DFT results

| crystal | symmetry | system | theory | lowest optical phonon at the zone centre (negative if imaginary) [cm⁻¹] |
|---|---|---|---|---|
| HfTe2 | P63mc | +2% biaxial strain in the (0001) plane, other dimensions held | rVV10 | 14.88 |